crystal & symmetry & method & Hill-averaged Poisson ratio & v$_L$ (polycrystal) [km s⁻¹] & v$_t$ (polycrystal) [km s⁻¹] & θ$_D$^el [K] \\
\hline
NiPt$_2$Ag$_5$ & No. 65 & r2SCAN & 0.390 & 3.779 & 1.605 & 214.6 \\